Simulation summary

formula, space group, system, method, remark, electron affinity [eV]
monoclinic AcHO2(100), "P2_1, monoclinic", 4.2 Å thin film, rMGGAC, -, 0.9
orthorhombic CdHgSeTe(110), "Pmc2_1, orthorhombic", 7.7 Å thin film, DFT (PBEsol), -, 4.3
monoclinic RbBr2Cl(010), "Cm, monoclinic", 7.7 Å thin film, DFT (PBEsol), -, 3.9
In5NP4, R3m, "(11-20) surface, 8.1 Å film", r2SCAN+D3(BJ)-ATM, -, 4.3
monoclinic Sn2BiSbSe5(010), "Cm, monoclinic", 5.8 Å thin film, DFT (PBEsol), -, 3.7
Mn2TiSe4, Cm, "(010) surface, 3.5 Å film", HISS, -, 4.1
La2PAs, P4/mmm, "(110) surface, 6.0 Å film", HSE06 hybrid DFT, doubtful: this k-mesh is coarse for a metal, 3.4
cubic Cs2NaCrF6(110), "Fm-3m, cubic", 6.1 Å thin film, HSE06 hybrid DFT, -, 1.4
Sr2HfTe4, Pbam, "(100) surface, 8.2 Å film", DFT-LDA, -, 3.8
rhombohedral CuPtF6(10-10), "R-3, rhombohedral", 7.2 Å thin film, r2SCAN meta-GGA, -, 8.3
monoclinic ZrS2I2, "C2/m, monoclinic", "2D sheet, 1-layer", DFT-LDA, -, 4.7
trigonal Sr2CN2F2(11-20), "P-3m1, trigonal", 4.0 Å thin film, GAM, -, 1.5